Computed values

According to rSCAN, InSeS$_2$ in P1, no. 1 (remark: doubtful: it includes the strain energy of another functional's geometry) has an energy of mixing from InSe3 and InS3 in the P1 structure of -0.924 meV/atom.